Calculated properties

r2SCAN predicts that the (112) facet of MgTaIr$_2$ [No. 139] (outermost layer MgTaIr$_2$, subsurface MgTaIr$_2$) has an outer atoms move out from slab middle (Ir) of -0.14 Å, an outer atoms move out from slab middle (Ta) of -0.15 Å and an outer atoms move out from slab middle (Mg) of 0.46 Å. r2SCAN predicts that the (001) surface of NaNbO2F2 [P21/c] (ending in O over NaF) has an outer atoms move out from slab middle (O) of 0.07 Å. r2SCAN predicts that the (111) facet of Ti$_3$ZnC [No. 221] (outermost layer a half layer of C, subsurface Ti$_3$Zn) has an outer atoms move out from slab middle (C) of -0.20 Å. r2SCAN gives the (10-11) facet of LuBiO$_2$ [No. 166] (outermost layer a half layer of Bi, subsurface O) an outer atoms move out from slab middle (Bi) of -0.20 Å. r²SCAN+rVV10 predicts that the (001) facet of scandium oxychloride [No. 59] (outermost layer Cl, subsurface Sc) has an outer atoms move out from slab middle (Cl) of 0.01 Å. r²SCAN+U gives the (11-20) facet of In$_3$CrF$_6$ [No. 148] (outermost layer In, subsurface In, 4 F, In and F) an outer atoms move out from slab middle (In) of -1.10 Å. r2SCAN predicts that the (101) facet of ScPdGa [No. 62] (outermost layer Ga, subsurface Pd) has an outer atoms move out from slab middle (Ga) of -0.30 Å. r2SCAN predicts that the (010) facet of bismuth niobate [No. 36] (outermost layer O, subsurface Bi) has an outer atoms move out from slab middle (O) of -0.14 Å. r²SCAN+rVV10 gives the (001) facet of arsenic dioxide [No. 62] (outermost layer 2 O (out of AsO$_2$), subsurface As, As (out of AsO$_2$), 2 O, 2 O, AsO$_2$, As, As and AsO$_2$) an outer atoms move out from slab middle (O) of -0.26 Å. r2SCAN predicts that the (010) facet of Sn$_4$(C$_2$O$_4$)(PO$_4$)$_2$ [No. 14] (outermost layer O (out of CO), subsurface Sn, O (out of SnO), O, P, O, Sn (out of SnO), C (out of CO), 4 O, CO, Sn, SnO, O, O, P, P, O, O, SnO, Sn, CO and 4 O) has an outer atoms move out from slab middle (O) of -0.03 Å. r²SCAN+U predicts that the (-111) surface of Ca2Fe3O8 [P-1] (ending in O over O and O) has an outer atoms move out from slab middle (O) of -0.02 Å. r2SCAN predicts that the (100) facet of zirconium tungsten phosphate [No. 60] (outermost layer O, subsurface O, O and P) has an outer atoms move out from slab middle (O) of -0.14 Å. r2SCAN gives the (010) surface of YCuO3 [Pbcm] (ending in YO2 over Cu) an outer atoms move out from slab middle (Y) of -0.22 Å and an outer atoms move out from slab middle (O) of 0.05 Å. r2SCAN gives the (100) facet of ordered SrSn$_{0.5}$Ge$_{0.5}$ [No. 11] (outermost layer Ge, subsurface Sr) an outer atoms move out from slab middle (Ge) of -0.26 Å. r²SCAN+rVV10 gives the (101) facet of Ga$_4$SnSb$_2$Se [No. 121] (outermost layer a half layer of Sn, subsurface Ga) an outer atoms move out from slab middle (Sn) of 0.03 Å. r2SCAN gives the (0001) facet of Sr$_3$Mg$_2$Cu$_2$As$_4$ [No. 164] (outermost layer Mg, subsurface As) an outer atoms move out from slab middle (Mg) of -0.13 Å.